model SiOCH: methylated a-SiO2, 2.8 Si-CH3 nm⁻², 1.4 OH nm⁻², H2 adsorbed on a full inhibitor layer of acetic acid (bound by AcOH + OH* → C2H3O2* + H2O; 0.7 per nm²), cell footprint 1.45 nm² by transition-state theory on HSE06-D3(BJ)//r2SCAN+rVV10 (remark: r2SCAN+rVV10 missed its lab check on layers' densities and losses; one patch of a glass that a learned potential made; the slab may have a lower form) -> log10(k_des/s⁻¹) for molecular desorption at 150 °C 12.4, log10(k_des/s⁻¹) for molecular desorption at 250 °C 12.4, log10(k_des/s⁻¹) for molecular desorption at 350 °C 12.4, log10(k_des/s⁻¹) for molecular desorption at 450 °C 12.4
bare Ru(0001), (2,4-dimethylpentadienyl)(ethylcyclopentadienyl)ruthenium adsorbed on a full inhibitor layer of butanethiol (bound by BuSH → C4H9S* + ½ H2; 5.7 per nm²), less one molecule per cell,, 1.57 nm² cell by transition-state theory on r2SCAN+rVV10 (remark: not checked against measurements; with estimated vibrations) -> log10(k_des/s⁻¹) for molecular desorption at 150 °C 12.7
clean (110) surface of tungsten, tetrakis(dimethylamido)hafnium adsorbed on a full inhibitor layer of hexanethiol (bound by HexSH → C6H13S* + ½ H2; 6.1 per nm²), less one molecule per cell,, cell footprint 1.48 nm² by transition-state theory on rev-vdW-DF2//r2SCAN+rVV10 (remark: not checked against measurements; the reference layer relaxed to a lower form; with estimated vibrations) -> log10(k_des/s⁻¹) for molecular desorption at 150 °C 12.4
amorphous Si3N4 with 4.3 NH2 and 4.3 NH per nm², tricarbonyl(1,3-cyclohexadiene)ruthenium adsorbed on a full inhibitor layer of acetylacetone (enol) (bound by Hacac + NH2* → C5H7O2* + NH3; 3.4 per nm²), 1.16 nm² cell by transition-state theory on optB88-vdW//r2SCAN+rVV10 (remark: not checked against measurements; one patch of a glass that a learned potential made; the slab has a lower form; with estimated vibrations) -> log10(k_des/s⁻¹) for molecular desorption at 150 °C 10.0, log10(k_des/s⁻¹) for molecular desorption at 250 °C 11.5, log10(k_des/s⁻¹) for molecular desorption at 350 °C 12.6
a-Al2O3 with chemisorbed Mo(NtBu)2(NMe2) (OH: 7.2 nm⁻², bound through O, formed from Mo(NtBu)2(NMe2)2 + O-H* with HNMe2 released), H2 adsorbed, cell footprint 2.22 nm² by transition-state theory on ωB97M-V//r2SCAN+rVV10 (remark: not checked against measurements; one patch of a glass that a learned potential made; the precursor's own reaction is doubtful; the slab has a lower form) -> log10(k_des/s⁻¹) for molecular desorption at 250 °C 13.0, log10(k_des/s⁻¹) for molecular desorption at 350 °C 13.0, log10(k_des/s⁻¹) for molecular desorption at 450 °C 13.0